Task: estimate the PBEsol result for the migration of a substitutional Mo impurity atom into a neighboring V_Cu in Cu in Fm-3m (2.53 Å jump with fractional vector 0, 0.5, 0.5) (remark: not checked against measurements; not relaxed in its magnetic state).
Answer: energy barrier 0.69 eV

Task: estimate the ωB97M-V/SMD//B3LYP-D4 with 12 explicit outer waters result for the uncharged aqueous species [ZnF2(H2O)4] (octahedral, singlet).
Answer: total intrinsic atomic orbital charge on the outer waters -0.01 e

Q: What does RPBE//r²SCAN+rVV10 give for a neutral P atom on Ge's site in Ge(001) surface with a 2×1 surface unit cell and H termination (1.28 nm² cell) (remark: r2SCAN+rVV10 missed its lab check)?
A: The segregation energy from the ninth atomic layer to the top atomic layer (negative if favourable) is -0.21 eV, the segregation energy from the ninth atomic layer to the second atomic layer (negative if favourable) is -0.23 eV, the segregation energy from the ninth atomic layer to the third atomic layer (between the dimer rows) (negative if favourable) is 0.10 eV, the segregation energy from the ninth atomic layer to the third atomic layer (under a dimer row) (negative if favourable) is -0.26 eV, the segregation energy from the ninth atomic layer to the fourth atomic layer (between the dimer rows) (negative if favourable) is 0.02 eV and the segregation energy from the ninth atomic layer to the fourth atomic layer (under a dimer row) (negative if favourable) is -0.16 eV.

Q: What does ωB97M(2)//PBE0-D3(BJ) give for the gas-phase reaction Bi(NMe2)3 + NH3 → Bi(NH2)(NMe2)2 + HNMe2 (remark: not checked against measurements)?
A: The reaction enthalpy at 298 K is 5.6 kJ/mol.

Task: estimate the HSE06 result for Hf0.5Zr0.5O2:C (Pca2₁, C on 12.5% of cation sites) (stress-free, one quasi-random Hf14Zr14C4O64 cell, single domain, axis 1 the long one and 3 along the polarization as counted from fluorite) (remark: not checked against measurements).
Answer: elastic constant C44 57 GPa, elastic constant C55 57 GPa and elastic constant C66 71 GPa

Q: What does HSE06 on r²SCAN+rVV10 geometries give for a bilayer van der Waals heterostructure of SnS2 on ZrS2 in the antiparallel AbC BaC configuration (sites lettered from the bottom, anions in capitals, strained to a common lattice) (remark: not checked against measurements)?
A: The theoretical band gap is 1.92 eV.

Q: What does rev-vdW-DF2 give for an ordered monolayer of the carboxylic acid C19H38O2 (R-COOH → RCOO* + H*, R = octadecyl, H* on a surface anion) on pristine (0001) face of the α polymorph of Al2O3 (3.41 molecules per nm², 2 per cell) (remark: not checked against measurements)?
A: The reaction energy per molecule (from the uncoated surface and the gas, negative if favourable) is -3.76 eV and the reaction energy per area (from the uncoated surface and the gas, negative if favourable) is -12.8 eV/nm².

Task: estimate the r2SCAN result for LuRu3B2 in P6/mmm (r2SCAN structure).
Answer: ballistic conductance per area (across the (0001) plane) 0.790 ×10¹⁵ S/m², ballistic conductance per area (across the (10-10) plane) 0.582 ×10¹⁵ S/m², ballistic conductance per area (across the (11-20) plane) 0.583 ×10¹⁵ S/m² and ballistic conductance per area (across the (10-11) plane) 0.747 ×10¹⁵ S/m²

Q: What does r2SCAN give for the hydrogen–hydrogen complex (H_{i}–H_{i}) in monoclinic HfO2 (charge 0, C1 symmetry, local vibrational mode: the highest of 4, mainly a stretch of H-H)?
A: The isotope shift of the harmonic wavenumber (D in place of H at both of the defect's H) is -1253.1 cm-1 and the harmonic H/D wavenumber ratio (D in place of H at both of the defect's H) is 1.414.

Q: What does HSE06-D3(BJ)//r²SCAN+rVV10 give for acetic acid adsorbed on amorphous MoO3 with 4.1 OH/nm² (model of the native oxide on Mo) (1.46 nm² cell) (remark: not checked against measurements; one patch of a glass that a learned potential made)?
A: The molecular adsorption energy (negative if bound) is -0.92 eV.

Q: What does PBE0-D3(BJ) give for gaseous BMe2(OPh)?
A: The B-C distance (centre to ligand) is 1.566 Å, the B-O distance (centre to ligand) is 1.371 Å, the intrinsic atomic orbital charge on the central B is 0.49 e and the Bader charge on the central B is 2.12 e.

Q: What does ωB97M-V/SMD//B3LYP-D4 give for the third transition state in the aqueous cleavage of the Si-N bond of Si(NH2)2F-NHSiH3 (a cluster model of silicon nitride) by H3PO4 (2 further explicit waters, etchant at 1 mol/L, associative path; at this point: Si-O forms)?
A: The Si-N Wiberg bond order (bond to the leaving group) is 0.78, the intrinsic atomic orbital charge on the central Si is 1.85 e, the intrinsic atomic orbital charge on the leaving N is -1.20 e and the Si-O Wiberg bond order (forming bond) is 0.07.

Q: What does RPBE//r²SCAN+rVV10 give for the removal of one surface atom as SiCl2(g) on clean p(2×2)-reconstructed Si(100) surface with asymmetric (buckled) dimers after uptake of 8.5 Cl atoms/nm² (1.18 nm² cell) (remark: not checked against measurements; a rebuilt layer, which a real surface needn't reach; an upper bound)?
A: The removal energy (at the easiest site found, with any ligands taken from the surface) is 0.65 eV.

Task: estimate the PBEsol + Landauer transport result for the Σ59 (7-13)[11-2] symmetric tilt grain boundary in rock-salt TaC (remark: the same calculation in r2SCAN missed its lab check on pure metals' clean boundaries).
Answer: specific resistance 1.33 fΩ m², mean electron reflection probability 58.2 % and Landauer conductance per area 0.4379 ×10¹⁵ S/m²

Task: estimate the PBE0-D3(BJ)//ωB97X-D3(BJ) result for the gas-phase dissociative electron attachment e⁻ + (SiH2O)3 → H5O3Si3⁻ (SMILES O1[SiH]O[SiH2]O[SiH2]1) + H (parent molecule: cyclotrisiloxane) (remark: not checked against measurements).
Answer: thermochemical threshold energy at 0 K 2.19 eV

Q: What does transition-state theory on RPBE with PBEsol's prefactor give for a single Rh adatom on Rh(111) with 25% of the surface-layer atoms replaced by Si (remark: not checked against measurements; the added element's arrangement is assumed)?
A: The rate per path of hopping in the easiest direction (25 °C) is 1.4e-05 s⁻¹, the rate per path of hopping in the easiest direction (100 °C) is 0.043 s⁻¹, the rate per path of hopping in the easiest direction (250 °C) is 400 s⁻¹ and the rate per path of hopping in the easiest direction (400 °C) is 64000 s⁻¹.

Q: What does binary-encounter-Bethe (BEB) theory on Hartree-Fock orbitals with an ωB97M-V threshold give for gaseous FeI2(CO)4 (name: tetracarbonyldiiodoiron) (remark: not checked against measurements; Hartree-Fock's electronic state may differ from DFT's)?
A: The total electron-impact ionization cross section at 70 eV is 22.3 Å², the total electron-impact ionization cross section at 100 eV is 21.8 Å², the total electron-impact ionization cross section at 200 eV is 17.6 Å², the total electron-impact ionization cross section at 500 eV is 10.7 Å² and the total electron-impact ionization cross section at 1000 eV is 6.59 Å².

Q: What does r²SCAN+rVV10 give for the reaction Ru(tmm)(CO)3 → Ru(tmm)(CO)2* + CO (Ru(tmm)(CO)3 = tricarbonyl(trimethylenemethane)ruthenium) at a full inhibitor layer of acetylacetone (enol) (bound by Hacac + OH* → C5H7O2* + H2O; 2.8 per nm²) on wurtzite CoO(0001) with 5.7 bridging OH per nm² (a model of native cobalt oxide) (1.40 nm² cell)?
A: The reacting Ru-O distance at the transition state is 2.96 Å and the reacting Ru-C distance at the transition state is 3.05 Å.

Task: estimate the PBEsol result for rutile TiO2 with 2 Al for Ti and 1 O vacancy in 16 formula units (lowest arrangement found, (110) film strained 50% of the way to the lattice of SnO2, space group Cm, the ideal rutile cell's axes a ≤ b, single domain at 0 K and fixed strain) (remark: the same calculation in r2SCAN+rVV10 missed its lab check; the rutile cell can't hold a distortion that may lower it; for one orientation of the dopants; the cell is polar, so this may be a frozen ferroelectric's response; undoped rutile TiO2 comes out much too soft).
Answer: permittivity between fields of ±1 MV/cm (normal to the film) 42.3, polarization induced by 1 MV/cm (normal to the film, in the stiffer sense) 3.64 μC/cm² and energy density stored at 1 MV/cm (normal to the film, in the stiffer sense) 1.81 J/cm³

Task: estimate the scalar-relativistic r²SCAN result for a two-atom system of uncharged V and Ag in free space (lowest electronic state found, relative to the separate atoms) (remark: not checked against measurements; r2SCAN's free V atom has a configuration that isn't the lowest in CCSD(T)).
Answer: interaction energy (1.5 Å apart) 13.70 eV, interaction energy (1.6 Å apart) 8.584 eV, interaction energy (1.8 Å apart) 2.904 eV, interaction energy (2 Å apart) 0.230 eV, interaction energy (2.2 Å apart) -0.998 eV and interaction energy (2.4 Å apart) -1.473 eV

Task: estimate the r²SCAN+rVV10 result for a single Cu adatom on 1 ML pseudomorphic Ru/Ta(110) (remark: not checked against measurements; the slab's magnetism may be an artefact; the clean slab's structure differs between functionals; the added element's arrangement is assumed).
Answer: hopping diffusion barrier in the easiest direction 0.663 eV

Task: estimate the r²SCAN on r²SCAN+rVV10 geometries result for the adsorbed product of the step MoO2Cl2 → MoO2Cl* + Cl* on bare (111) surface of cubic bixbyite In2O3 (coverage 0.56 per nm²) (remark: the product may have lower forms).
Answer: shift of the vacuum level by the adsorbate (relative to the adsorbate-free surface) 0.14 eV

Task: estimate the HSE06 result for gold at an interstitial site in quartz (SiO2) in P3_221 (net spin 1 μB at charge 0 and 0 μB at charge -1, in a metastable form at charge 0) (remark: one charge is never the lowest (negative U)).
Answer: transition level above valence band (0/-1) 3.20 eV and transition level below conduction band (0/-1) 4.62 eV

Task: estimate the r2SCAN result for a free-standing (001) slab, 0.43 nm thick, of TiSi2 in Fddd (with a the shortest axis and c the longest, 2 atomic layers) (remark: not checked against measurements).
Answer: excess energy over the bulk crystal (0 K) 0.782 eV/atom and excess energy per nominal surface area (0 K) 1.91 J/m²

Task: estimate the LAK on r²SCAN geometries result for a Zn atom (bonded to 4 O at 1.91 to 2.06 Å) in InGaZnO4 in the amorphous phase (defect-free, quenched sample 1) (remark: such values missed their lab check; a learned potential made the glass).
Answer: quadrupole coupling C_Q of ⁶⁷Zn 23.6 MHz

Q: What does r2SCAN give for a Zn atom (bonded to 4 O; 3.27 Å from the defect) at interstitial H (charge +1; as a hydroxyl; nearest metals Zn at 2.5 Å, Zn at 2.5 Å, Zn at 2.7 Å, Zn at 2.9 Å and Zn at 3.2 Å) in amorphous ternary oxide containing gallium and zinc in a mole ratio of 1 to 2 (remark: not checked against measurements; a learned potential made the glass; includes a lasting rearrangement of the glass; without the cell's charged background, about 0.2 eV higher per unit of positive charge; with the core hole its sign may differ)?
A: The initial-state Zn 1s binding-energy shift (relative to its element's mean in the defect-free film) is 0.14 eV and the initial-state Zn 1s binding-energy shift (relative to the same atom without the defect) is 0.17 eV.

Q: What does ωB97M-V//ωB97X-D3(BJ) give for the gas-phase ligand exchange ZnCl2 + SiH3N(CH3)2 → Zn(N(CH3)2)Cl + SiH3Cl (remark: not checked against measurements)?
A: The reaction enthalpy at 298 K is 74.4 kJ/mol, the Gibbs energy of reaction at 100 °C and 1 bar is 72.0 kJ/mol, the Gibbs energy of reaction at 200 °C and 1 bar is 71.7 kJ/mol, the Gibbs energy of reaction at 300 °C and 1 bar is 71.5 kJ/mol and the Gibbs energy of reaction at 400 °C and 1 bar is 71.4 kJ/mol.

Q: What does r²SCAN+rVV10 give for a single Mo adatom on two layers of pseudomorphic Pd on Ru(0001) (remark: functionals disagree on its spin; the added element's arrangement is assumed)?
A: The distance to the nearest Pd atom (at its lowest site) is 2.48 Å, the height above the clean surface's outermost atom (at its lowest site) is 1.89 Å, the Bader charge (at its lowest site) is 0.77 e, the magnitude of its Hirshfeld spin moment (at its lowest site) is 3.07 μB and the energy in the hcp hollow less that in the fcc hollow is -0.018 eV.

Q: What does LAK on r²SCAN geometries give for a Zn atom (bonded to 4 O; 3.32 Å from the defect) at an O vacancy holding one H (charge -1; as H on metal; the missing O was bonded to 1 In and 2 Zn; nearest metals Zn at 1.8 Å, Zn at 2.0 Å, In at 2.2 Å, In at 3.2 Å and Zn at 3.3 Å) in amorphous In-Zn oxide (In:Zn = 1:2) (remark: such values missed their lab check; a learned potential made the glass; it may ionize in a larger cell; metals trap two of the electrons, and in HSE06 such forms are almost never as stable as charge +1)?
A: The quadrupole coupling C_Q of ⁶⁷Zn is 26.2 MHz.

Q: What does transition-state theory on CCSD(T)//PBE0-D3(BJ) give for the gas-phase reaction GaH2(iBu) → GaH + isobutane (remark: not checked against measurements)?
A: The log10 of the high-pressure rate constant in s⁻¹ (200 °C) is -14.8, the log10 of the high-pressure rate constant in s⁻¹ (300 °C) is -9.8 and the log10 of the high-pressure rate constant in s⁻¹ (400 °C) is -6.4.

Q: What does r2SCAN give for interstitial C segregated to the NiAl(110)/WC-structured TaN(0001) interface with Ta termination of the TaN (one solute atom per 1.51 nm², matched at 13:20 surface cells, rotated by 16.1°, TaN strained by 1.5% and -0.6%) (remark: not checked against measurements; an idealized interface, with no sites tried inside the TaN; a lower, rearranged form isn't counted; the host has moments that may be an artifact; the conductor would break within itself first)?
A: The free-surface segregation energy from an interstitial site in bulk NiAl (negative if bound) (solute on the TaN fracture surface) is -3.63 eV.

Q: What does PBEsol on r²SCAN geometries give for substitutional Rh on the Ta site in amorphous Ta50C25N25 (mean over sites) (remark: not checked against measurements; a learned potential made the glass)?
A: The substitution energy (against bulk Rh and bulk Ta) is 1.21 eV.